Computed values

orthorhombic Y₃GaS₂ (Immm) by r2SCAN → shear modulus μ 53.2 GPa, Young's modulus 131 GPa, Poisson's ratio 0.23, D_calc 4.88 g/cc, bulk modulus 80.7 GPa, A_U 0.84
Rb2NaNpF6 (P-1) by r2SCAN → effective electron mass at 9° to the b* axis 0.50 m_0, electron m* at 7° relative to the a axis 0.51 m_0, electron effective mass along a direction 7° from [001] 0.54 m_0